Simulation summary

Within r2SCAN on r2SCAN+rVV10 geometries, a C atom (bonded to 2 H, O and C; one of 4 alike) of intact adsorbed Hf(OEt)4 on amorphous SiO2 surface with Si-CH3 species at an areal density of 4.1 nm⁻² (adsorbate coverage of 0.34 per nm²) (remark: one small patch, and a learned potential made the glass) is found to have a Bader charge of C (ground state) of 0.61 e, a Bader charge of C (with the core hole, counting its charge) of -0.51 e, an adsorbate's gain of Bader electrons with the core hole (which overstates the charge transfer) of 0.06 and a range of the initial-state C 1s shifts over the like atoms (highest less lowest) of 0.26 eV.
Within r2SCAN on r2SCAN+rVV10 geometries, a freestanding (0001)-oriented α-Al2O3 (corundum structure, R-3c) film 7 cation layers thick (indexed on a 4.8 × 4.8 × 13.0 Å cell, 2×2 cell, bare, doped with 2 N for O and 1 O vacancy per 78 Å² cell, dopants in the outermost cation layer) (remark: not checked against measurements) is found to have a solution energy (taking up NH3 and giving off H2O) of 4.216 eV per N and a change on doping in the vacuum-level step (face near the dopants minus far face) of 0.60 eV.
The reaction O-H* + InEt3 → O-InEt2* + C2H6 (first ligand exchange) on amorphous InGaZnO4 surface with 6.9 OH groups per square nanometer (simulation cell of area 1.16 nm²) was studied in transition-state theory on HSE06-D3(BJ)//r2SCAN+rVV10 (remark: r2SCAN+rVV10 missed its lab check on barriers; one patch of a glass that a learned potential made), where its log10 of the rate constant of crossing the barrier in s⁻¹ (from the adsorbed state, 100 °C) equals 7.5, its log10 of the rate constant of crossing the barrier in s⁻¹ (from the adsorbed state, 200 °C) equals 8.6, its log10 of the rate constant of crossing the barrier in s⁻¹ (from the adsorbed state, 300 °C) equals 9.3 and its log10 of the rate constant of crossing the barrier in s⁻¹ (from the adsorbed state, 400 °C) equals 9.7.
A missing aluminum atom in rhombohedral lanthanum aluminate (overall spin moment 1 μB when the defect charge is -2, 0 μB when it is -3) was studied in HISS (remark: one charge is never the lowest (negative U); such values missed their lab check), where its vertical emission energy if radiative (electron capture at charge -2) equals 3.24 eV and its vertical photoionization energy (hole release from charge -2) equals 2.92 eV.
Chromium diffusing by the vacancy mechanism in osmium (space group P6_3/mmc, #194) (substituting for Os, as a complex with a vacant Os site) was studied in optB86b-vdW on r2SCAN geometries, where its magnetic moment of Cr (at the transition state) equals 0 μB.
the aqueous cleavage of the In-O bond of In(OH)2(H2O)-OZn(OH)(H2O)2 (a cluster model of an oxide of In, Ga, Zn or Sn, such as IGZO or ITO) by HF with H3O⁺ (3 further explicit waters, etchant at 1 mol/L, its parts already together, an alternative to the lowest path found, a path on which the metal first binds the new group) was studied in ωB97M-V/C-PCM//B3LYP-D4 (remark: this method missed its lab check; the metal has fewer neighbors than in many solids, so may react far more easily than its film; the metal may hold too few waters; ωB97M-V's barriers on metals are below measured ones; forms with a further bridge, which can be much lower, were left out), where its Gibbs energy barrier at 25 °C (largest rise from the reactants or any minimum reached first) equals 58.8 kJ/mol.
Within PBEsol on HSE06 geometries, magnesium replacing silicon in zinc-blende silicon carbide (3C polytype, charge -1, spin 1/2, about C3v symmetry, nucleus: Mg with 4 C at 2.06 to 2.20 Å, part of the defect, 2.2 Å from the atom with the most spin) (remark: the isotropic part lacks core polarization) is found to have an isotropic ²⁵Mg hyperfine coupling a of 2.49 MHz and an axial ²⁵Mg hyperfine coupling b (A∥ = a + 2b) of -2.66 MHz.
Fe on Ga's site next to interstitial N in wurtzite GaN (space group P63mc) (net spin 4 μB at charge 0 and 3 μB at charge -1) was studied in HSE06 (remark: such values missed their lab check), where its emission width at 0 K (hole capture at charge -1) equals 0.35 eV.
Within PBEsol, the band of the Mo-C stretch of C bonded to three Mo and O (one mode per cell) at the reacting site after the step Ru(dmbd)(CO)3 → Ru(dmbd)(CO)2* + CO* (dmbd = 2,3-dimethylbutadiene) on clean Mo(110) surface (simulation cell of 1.1 nm²) (remark: such values missed their lab check in r2SCAN+rVV10; the product may have lower forms) is found to have a harmonic wavenumber of 416 cm-1.
Within PBEsol with a finer k-mesh on r2SCAN+rVV10 geometries, a short-circuited metal-ferroelectric-metal capacitor with (001)-oriented Pca21 Hf0.5Zr0.5O2 and NbN(110) electrodes (8 cation layers, ordered alloy, rock-salt NbN strained to match the film, abrupt interfaces, single domain, polarization referenced to cubic fluorite) (remark: the same calculation in r2SCAN+rVV10 missed its lab check; includes any change in the interface's bonding) is found to have a change in the electron barrier on polarization switching (pointing away from the electrode minus toward it) of 1.44 eV.
The oxygen interstitial neighboring phosphorus replacing silicon in β-silicon nitride (N↑ − N↓ equivalent to 1 μB at q = -2 and 0 μB at q = -3, higher-lying local minimum at q = -2) was studied in HSE06 (remark: it has rearranged away from the named sites; one charge is never the lowest (negative U); from an extrapolated curve; such barriers missed their lab check, and real ones can be far lower), where its classical capture barrier from the configuration-coordinate curves (hole capture at charge -3) equals 1.27 eV.
Te-doped InSb (F-43m, 4.5×10²⁰ cm⁻³, 3.12% of Sb sites substituted) (host at its undoped r2SCAN+rVV10 lattice constants, with regularly spaced neutral dopants) was studied in r2SCAN (remark: the same calculation in HSE06 missed its lab check), where its change from spin-orbit coupling in the optical effective mass (undoped host with as many electrons in rigid bands) equals -1 %.
Within r2SCAN molecular dynamics, one impact of a neutral 25 eV Xe atom on Si0.5Ge0.5(100)-(2×1):Cl surface with one Cl bonded to each dimer atom (θ = 0°, impact point 0.1 Å from the uppermost Si atom, impact parameter 0.64 Å to an Cl at +1.9 Å and 0.10 Å to an Si at 0 Å relative to the top, Ts = 0 K, depth positive below the highest host atom, negative above) (remark: one trajectory, not a mean) is found to have a depth of the projectile (at 63.2 fs) of -2.79 Å, a depth of the projectile (at 82.7 fs) of -2.17 Å, a depth of the projectile (at 210.9 fs) of -0.19 Å, a depth of the projectile (at 336.9 fs) of -1.32 Å, a depth of the projectile (at 456.9 fs) of -3.09 Å and a depth of the projectile (at 612.9 fs) of -5.63 Å.
A Zn atom (bonded to 5 O at 1.94 to 2.35 Å) in amorphous In-Ga-Zn oxide (In:Ga:Zn = 1:2:1) (defect-free, quenched sample 8) was studied in r2SCAN (remark: such values missed their lab check; a learned potential made the glass), where its quadrupole coupling C_Q of ⁶⁷Zn equals 23.9 MHz and its field-gradient asymmetry η equals 0.86.
Within rev-vdW-DF2, SiH3 on the Ni-terminated (100) surface of δ-Ni2Si (axes b < a < c) bearing 5.7 CO species per nm² (A = 1.05 nm²) (remark: the layer rearranges into a higher form than its reference, and a lower one may exist) is found to have a shortest bond from adsorbate Si to surface Ni of 2.29 Å, a shortest bond from adsorbate H to surface Ni of 1.62 Å and a longest Si-H bond length within the adsorbate of 1.67 Å.
SiH2 adsorbed on Si-terminated IrSi(011) (axes b < a < c) with 15.3 Si per nm² adsorbed beforehand (A = 1.57 nm²) was studied in rev-vdW-DF2 (remark: this method missed its lab check on clean surfaces; the surface itself rearranges; an adsorbed state may be short-lived; the layer is metastable), where its change in adsorption energy from the clean surface (positive if weaker) equals 0.56 eV.